DFT results

PBE run on TiNbNi4Al2 (space group P4/mmm) finished: density of states within about 0.2 eV of the Fermi energy = 0.857 states/eV per atom
PBE+D3(BJ) run on MoReS2Te2 (space group P3m1), -1.6% uniaxial strain parallel to [0001] finished: density of states within about 0.2 eV of the Fermi energy = 0.429 states/eV per atom, strain energy = 1.249 meV atom⁻¹, axial stress under uniaxial loading (tensile positive) = -1.226 GPa